Calculated properties

According to r2SCAN meta-GGA, ZnSe has a shortest Se–Zn distance around Se (×4) of 2.45 Å and a Se–Zn bond-stretching force constant (4 nearest Zn neighbours) of 3.9 eV/Å².